## Mo5Al3 (C2/c), Ti substituting for Mo (14-fold site), 1 in 20
BEEF-vdW results
N(E) within ~0.4 eV of EF: 0.590 states/eV per atom

## Mg₂PRu₂ (C2/m, #12)
r2SCAN results
N(E) within ~0.4 eV of EF: 0.337 states/eV per atom

## TaGe2 (P3212), Bi substituting for Ge, 1 in 18
HSE03 results
N(E) within ~0.4 eV of EF: 0.277 states/eV per atom

## Ga₂Sc₃Zn₇ (C2/m, #12), Ge(Ga) center, 1 in 6
vdW-DF2 results
N(E) within ~0.4 eV of EF: 0.642 states/eV per atom

## Ge₃La₂Pt₂ (P2₁/m, #11)
rev-vdW-DF2 results
N(E) within ~0.4 eV of EF: 0.407 states/eV per atom

## CMn₃Zn (Pm-3m, #221), Ga(Zn) center, 1 in 7
PBEsol results
N(E) within ~0.4 eV of EF: 0.926 states/eV per atom
spin polarisation near the Fermi level: -22.88 %
total magnetic moment per cell: 35.81 μB
maximum local spin moment: 1.736 μB

## Pt₂SiY (Pnma, #62), Al(Si) center, 1 in 8
HSE06 results
N(E) within ~0.4 eV of EF: 0.285 states/eV per atom

## NbO (niobium monoxide) (Pm-3m, #221), Cu(Nb) center, 1 in 12
HSE06 results
N(E) within ~0.4 eV of EF: 0.260 states/eV per atom